Calculated properties

Calculations on tetragonal RuNiAgAl2 [I4mm] ((001)-plane biaxial strain: +0.75%) with DFT-HSE06 yield a calculated energy band gap of 0.00 eV.
Calculations on orthorhombic GaAuO3 [Cmmm] with SCAN+rVV10 yield a calculated energy band gap of 1.59 eV.
Calculations on orthorhombic GaAl5P6 [Pmm2] (in the GaAl5As6 lattice) with TASK yield a calculated energy band gap of 2.69 eV.
Calculations on orthorhombic Hf2ZrTiO8 [Cmm2] ((001)-plane biaxial strain: -1.2%) with DFT (LDA) yield a calculated energy band gap of 2.54 eV.
With B3LYP, we obtain for tetragonal CdSc2O4 [P-42m] (in the CdGa2O4 lattice) a calculated energy band gap of 4.62 eV.
With DFT-HSE06, we obtain for trigonal MgCdSSe [P3m1] (+3% biaxial strain in (0001), no Poisson relaxation) a calculated energy band gap of 2.19 eV.
Calculations on Ca2PdNiZn [Imm2] (-1.5% biaxial strain in the (001) plane) with DFT-HSE06 yield a calculated energy band gap of 0.00 eV.
Calculations on Cd6SeTe5 [P-4m2] (on the lattice of Hg6SeTe5) with optB86b-vdW yield a calculated energy band gap of 0.53 eV.
Calculations on trigonal HfPtS4 [P-3m1] (in the HfZrS4 lattice) with r²SCAN+D3(BJ) yield a calculated energy band gap of 1.29 eV.
Calculations on monoclinic SrOBr [C2/m] with HISS yield a calculated energy band gap of 5.77 eV.
Calculations on monoclinic AlBN2 [Pm] (+3.6% biaxial strain in (100), no Poisson relaxation) with DD-PBE0 yield a calculated energy band gap of 3.22 eV.
Calculations on monoclinic YIn2AlN4 [Pm] with AM05 yield a calculated energy band gap of 0.74 eV.
With DFT-HSE06, we obtain for Y3Sc2Al2N7 [R-3m] a calculated energy band gap of 1.09 eV.
With DFT-HSE06, we obtain for orthorhombic VHf2WC4 [Pmmm] a calculated energy band gap of 0.00 eV.
With HISS+SOC, we obtain for tetragonal HgSnS2 [P4/mmm] a calculated energy band gap of 0.00 eV.
Calculations on rhombohedral CdHgS2 [R3m] with mBJ yield a calculated energy band gap of 1.28 eV.
With DD-r²SCANH, we obtain for Sr2CdAsSb [Cmc21] (+1.5% biaxial strain in the (010) plane) a calculated energy band gap of 1.06 eV.
With DFT-r2SCAN, we obtain for tetragonal Cr3CoSn2 [P4mm] (remark: doubtful) a calculated energy band gap of 0.00 eV.
With DFT-HSE06, we obtain for tetragonal Hf3MoRu2 [P4/mmm] a calculated energy band gap of 0.00 eV.
Calculations on Bi3O4Br [P4/mmm] with DFT-HSE06 yield a calculated energy band gap of 2.07 eV.
Calculations on GaAl2AsP2 [Cm] with DFT-HSE06 yield a calculated energy band gap of 2.18 eV.
With DFT-HSE06, we obtain for Rb2AuCl [Fm-3m] a calculated energy band gap of 3.96 eV.
With HSE06+D3(BJ), we obtain for orthorhombic silicon ditelluride (SiTe2) [Ibam] a calculated energy band gap of 0.83 eV.
Calculations on monoclinic ZrMoS4 [Pm] with HSE12 (remark: doubtful) yield a calculated energy band gap of 0.35 eV.